We ran HSE06 + transition-state theory with a kT/h prefactor on an N dangling bond (backed by two Si and one Al) near the interface of Si3N4 on the polar faces of Al0.25Ga0.75N (1.2 Å into the amorphous Si3N4 from interface 1, the metal face, (0001), of Al0.25Ga0.75N against Si3N4, total charge +1, reaction: N-H + H on an anion → bare N + H2) (remark: one path at one site in one model; an end point may not be fully relaxed; more than one step, with one saddle converged; a lower spin state wasn't relaxed; not checked against measurements) and found that its lg(k_f/s⁻¹), ZPE-corrected, at 125 °C is -47.2 and its lg(k_f/s⁻¹), ZPE-corrected, at 400 °C is -22.4.

We ran r2SCAN + transition-state theory with a kT/h prefactor on near-interface oxygen vacancy in a-HfO2/a-InGaZnO4 (6.7 Å into the amorphous InGaZnO4 from interface 2, total charge +2, reaction: H in the O vacancy + H on a nearby anion → the vacancy + H2) (remark: one path at one site in one model; the H2 is bound to the site; the reactants have a lower arrangement; not checked against measurements) and found that its lg(k_f/s⁻¹), ZPE-corrected, at 125 °C is -0.6 and its lg(k_f/s⁻¹), ZPE-corrected, at 400 °C is 5.1.

We ran HSE06 + transition-state theory with a kT/h prefactor on the nitrogen dangling bond backed by two silicon atoms in the vicinity of the interface between a nitrided SiO2 film and (001)-oriented silicon (1.9 Å into the amorphous SiO2 from interface 2, total charge 0, reaction: N-H → bare N + H on a nearby anion) (remark: one path at one site in one model; not checked against measurements) and found that its lg(k_f/s⁻¹), ZPE-corrected, at 125 °C is -24.9, its lg(k_f/s⁻¹), ZPE-corrected, at 400 °C is -9.2, its base-10 logarithm of the reverse rate constant (s⁻¹) including zero-point energy at 125 °C is 6.4 and its base-10 logarithm of the reverse rate constant (s⁻¹) including zero-point energy at 400 °C is 9.3.

When an N dangling bond (backed by two Si) near the interface of Si3N4 on Si(001) (0.1 Å into the Si from interface 2, total charge 0, reaction: N• + H2 → N-H + H) is calculated with HISS + transition-state theory with a kT/h prefactor (remark: one path at one site in one model; the released atom ends up bonded, not free; not checked against measurements), the lg(k_f/s⁻¹), ZPE-corrected, at 125 °C is 10.8 and the lg(k_f/s⁻¹), ZPE-corrected, at 400 °C is 11.9.

We ran HISS + transition-state theory with a kT/h prefactor on near-interface oxygen vacancy in a-HfO2/a-In3GaZn2O8 (6.4 Å into the amorphous In3GaZn2O8 from interface 1, total charge +2, reaction: H in the O vacancy + H on a nearby anion → the vacancy + H2) (remark: one path at one site in one model; the reactants have a lower arrangement; not checked against measurements) and found that its lg(k_f/s⁻¹), ZPE-corrected, at 125 °C is -0.8 and its lg(k_f/s⁻¹), ZPE-corrected, at 400 °C is 5.0.

When a Si dangling bond (backed by two Si and one Ge, a centre of the Pb family) near the interface of SiO2 on strained Si0.75Ge0.25(001), lattice-matched in-plane to Si (0.9 Å into the Si0.75Ge0.25 from interface 1, total charge 0, reaction: Si• + H2O → Si-OH + H) is calculated with HSE06 + transition-state theory with a kT/h prefactor (remark: one path at one site in one model; the released atom ends up bonded, not free; not checked against measurements), the lg(k_f/s⁻¹), ZPE-corrected, at 125 °C is 2.8 and the lg(k_f/s⁻¹), ZPE-corrected, at 400 °C is 7.2.

When regular network Hf-O bond near the interface of a-In2O3 with an a-HfO2 overlayer (2.0 Å into the amorphous HfO2 from interface 1, total charge 0, reaction: Hf-O + H2O → Hf-OH + H-O) is calculated with r2SCAN+rVV10 + transition-state theory with a kT/h prefactor (remark: one path at one site in one model; the bonds that change differ from those named; may include a change elsewhere in the stack; not checked against measurements), the lg(k_f/s⁻¹), ZPE-corrected, at 125 °C is -3.6, the lg(k_f/s⁻¹), ZPE-corrected, at 400 °C is 3.4, the base-10 logarithm of the reverse rate constant (s⁻¹) including zero-point energy at 125 °C is -4.6 and the base-10 logarithm of the reverse rate constant (s⁻¹) including zero-point energy at 400 °C is 2.8.

When an O vacancy near the interface of monoclinic HfO2(001) on amorphous SiO2 (2.2 Å into the amorphous SiO2 from interface 1, total charge +1, reaction: among the atoms of Si-H-Si, a step that breaks Hf-O, Hf-O, Si-O, Si-O and Si-H and forms Si-Si and O-H) is calculated with HSE06 + transition-state theory with a kT/h prefactor (remark: one path at one site in one model; a more direct path may be much lower; may include a change elsewhere in the stack; not checked against measurements), the lg(k_f/s⁻¹), ZPE-corrected, at 125 °C is -30.1 and the lg(k_f/s⁻¹), ZPE-corrected, at 400 °C is -12.3.